Simulation summary

| Formula | System | Method | Remark | Result |
|---|---|---|---|---|
| gaseous AlMe2(O2CH) | name: (formato)dimethylaluminium | ωB97M-V without VV10//ωB97X-D3(BJ) | - | μ 1.16 D |
| gaseous [GaEtCl2]2 | - | PBE0-D3(BJ) | - | dipole moment 0.03 D; E(HOMO) -8.25 eV; theoretical HOMO–LUMO gap 7.35 eV; zero-point vibrational energy 358.7 kJ mol⁻¹; standard entropy S° at 298 K 555 J/(mol K); harmonic frequency of the strongest IR band 403 cm-1 |
| gaseous Ge(CF3)4 | - | PBE0-D3(BJ) | - | dipole moment 0.00 D; E(HOMO) -10.18 eV; theoretical HOMO–LUMO gap 9.69 eV; zero-point vibrational energy 148.4 kJ mol⁻¹; standard entropy S° at 298 K 560 J/(mol K); harmonic frequency of the strongest IR band 1193 cm-1 |
| gaseous NbH | name: niobium monohydride | ωB97M-V without VV10//ωB97X-D3(BJ) | - | μ 2.58 D |
| gaseous MoHCp2(OH) | - | ωB97X-D3(BJ) | - | dipole moment μ 2.47 D |
| gaseous AlBr3(NCMe) | NCMe: acetonitrile | PBE0-D3(BJ) | - | dipole moment 9.81 D; E(HOMO) -7.55 eV; theoretical HOMO–LUMO gap 6.01 eV; zero-point vibrational energy 133.7 kJ mol⁻¹; standard entropy S° at 298 K 444 J/(mol K); harmonic frequency of the strongest IR band 468 cm-1 |
| gaseous [Zn(vinyl)Cl]2 | - | PBE0-D3(BJ) | - | dipole moment 0.00 D; E(HOMO) -7.78 eV; theoretical HOMO–LUMO gap 6.95 eV; zero-point vibrational energy 226.9 kJ mol⁻¹; standard entropy S° at 298 K 475 J/(mol K); harmonic frequency of the strongest IR band 308 cm-1 |
| gaseous W(CO)5(N2) | name: pentacarbonyl(dinitrogen)tungsten | ωB97M-V without VV10//ωB97X-D3(BJ) | - | μ 2.03 D |
| gaseous Ba(OiPr)2 | - | PBE0-D3(BJ) | - | dipole moment 5.69 D; E(HOMO) -6.20 eV; theoretical HOMO–LUMO gap 5.06 eV; zero-point vibrational energy 506.6 kJ mol⁻¹; standard entropy S° at 298 K 505 J/(mol K); harmonic frequency of the strongest IR band 1192 cm-1 |
| gaseous AgCl(vtms) | vtms: vinyltrimethylsilane | PBE0-D3(BJ) | - | dipole moment 7.30 D; E(HOMO) -7.15 eV; theoretical HOMO–LUMO gap 5.32 eV; zero-point vibrational energy 409.2 kJ mol⁻¹; standard entropy S° at 298 K 487 J/(mol K); harmonic frequency of the strongest IR band 865 cm-1 |
| gaseous WCl4S, the monomer of W4Cl16S4 | from the crystal with space group P21/c, 2 formula units per primitive cell | rev-vdW-DF2 | - | dipole moment μ 0.84 D; lowest harmonic frequency 59 cm-1 |
| gaseous Ru(CO)(PH3) | name: carbonyl(phosphine)ruthenium | ωB97M-V without VV10//ωB97X-D3(BJ) | a ground state's spin is unsure | μ 3.98 D |
| gaseous Mo(OSi(OSiH3)3)Cl4F | - | ωB97X-D3(BJ) | - | dipole moment μ 3.18 D |
| gaseous MoCl3(OiPr) | name: trichloro(isopropoxo)molybdenum | ωB97M-V without VV10//ωB97X-D3(BJ) | - | μ 4.37 D |
| H–Br pair (neutral atoms, isolated) | positive sign corresponds to δ+ on Br, lowest electronic state obtained | scalar-relativistic r2SCAN | - | electric dipole moment at an internuclear distance of 0.05 Å -0.24 D; electric dipole moment at an internuclear distance of 0.07 Å -0.23 D; electric dipole moment at an internuclear distance of 0.1 Å -0.15 D; electric dipole moment at an internuclear distance of 0.125 Å -0.11 D; electric dipole moment at an internuclear distance of 0.15 Å -0.12 D; electric dipole moment at an internuclear distance of 0.2 Å -0.16 D |
| gaseous CH3C≡CH | name: propyne | ωB97M-V without VV10//ωB97X-D3(BJ) | - | μ 0.81 D; static electronic polarizability (αxx + αyy + αzz)/3 5.44 Å^3 |
| gaseous Ru(PhEt)(chd) | PhEt: ethylbenzene, chd: 1,3-cyclohexadiene | ωB97X-D3(BJ) | - | dipole moment μ 2.20 D |
| gaseous Al(SiClF2)Cl2 | - | ωB97X-D3(BJ) | - | dipole moment μ 0.65 D |
| an isolated pair of neutral Ru and Sn atoms | lowest electronic state found, positive if the Sn end is positive | scalar-relativistic r2SCAN | - | electric dipole moment at an internuclear distance of 0.35 Å -0.93 D; electric dipole moment at an internuclear distance of 0.4 Å -2.52 D; electric dipole moment at an internuclear distance of 0.45 Å -2.68 D; electric dipole moment at an internuclear distance of 0.5 Å -3.48 D; electric dipole moment at an internuclear distance of 0.6 Å -1.12 D; electric dipole moment at an internuclear distance of 0.7 Å 1.45 D |
| gaseous ZrCl3(OPh) | name: trichloro(phenoxo)zirconium | ωB97M-V without VV10//ωB97X-D3(BJ) | - | μ 2.81 D |
| C–Mo pair (neutral atoms, isolated) | positive sign corresponds to δ+ on Mo, lowest electronic state obtained | scalar-relativistic r2SCAN | - | electric dipole moment at an internuclear distance of 0.4 Å 0.59 D; electric dipole moment at an internuclear distance of 0.45 Å 0.93 D; electric dipole moment at an internuclear distance of 0.5 Å 1.24 D; electric dipole moment at an internuclear distance of 0.6 Å 1.81 D; electric dipole moment at an internuclear distance of 0.7 Å -0.85 D; electric dipole moment at an internuclear distance of 0.8 Å 1.79 D |
| gaseous Hf(OSiH2OSiH2OH)(CH3)2Cp | - | ωB97X-D3(BJ) | - | dipole moment μ 2.72 D |
| gaseous SnCl3I | - | PBE0-D3(BJ) | - | dipole moment 1.37 D; E(HOMO) -8.59 eV; theoretical HOMO–LUMO gap 5.25 eV; zero-point vibrational energy 11.2 kJ mol⁻¹; standard entropy S° at 298 K 392 J/(mol K); harmonic frequency of the strongest IR band 394 cm-1 |
| an isolated pair of neutral Br and Te atoms | lowest electronic state found, positive if the Te end is positive | scalar-relativistic r2SCAN | - | electric dipole moment at an internuclear distance of 0.7 Å -2.03 D; electric dipole moment at an internuclear distance of 0.8 Å -2.36 D; electric dipole moment at an internuclear distance of 0.9 Å -2.03 D; electric dipole moment at an internuclear distance of 1 Å -1.99 D; electric dipole moment at an internuclear distance of 1.1 Å -2.09 D; electric dipole moment at an internuclear distance of 1.2 Å -2.20 D |
| gaseous Mg(OH)(OtBu) | name: (tert-butoxo)(hydroxo)magnesium | ωB97M-V without VV10//ωB97X-D3(BJ) | - | μ 0.36 D |
| gaseous IrF5I | - | ωB97X-D3(BJ) | - | dipole moment μ 6.34 D |
| gaseous LiEt | - | PBE0-D3(BJ) | - | dipole moment 5.74 D; E(HOMO) -4.60 eV; theoretical HOMO–LUMO gap 3.46 eV; zero-point vibrational energy 164.1 kJ mol⁻¹; standard entropy S° at 298 K 273 J/(mol K); harmonic frequency of the strongest IR band 441 cm-1 |
| gaseous RuCl4 | - | PBE0-D3(BJ) | a ground state's spin is unsure | dipole moment 0.00 D; E(HOMO) -7.86 eV; theoretical HOMO–LUMO gap 3.41 eV; zero-point vibrational energy 13.1 kJ mol⁻¹; standard entropy S° at 298 K 363 J/(mol K); harmonic frequency of the strongest IR band 441 cm-1 |
| gaseous InMe2 | name: dimethylindium | ωB97M-V without VV10//ωB97X-D3(BJ) | - | μ 0.15 D |
| gaseous MgCp(SMe) | - | PBE0-D3(BJ) | - | dipole moment 2.30 D; E(HOMO) -6.12 eV; theoretical HOMO–LUMO gap 5.47 eV; zero-point vibrational energy 322.0 kJ mol⁻¹; standard entropy S° at 298 K 406 J/(mol K); harmonic frequency of the strongest IR band 806 cm-1 |
| S–Xe pair (neutral atoms, isolated) | positive sign corresponds to δ+ on Xe, lowest electronic state obtained | scalar-relativistic r2SCAN | - | electric dipole moment at an internuclear distance of 3.25 Å 0.83 D |
| gaseous MoO(CH2SiH2CH2SiH2F)F3 | - | ωB97X-D3(BJ) | - | dipole moment μ 1.56 D |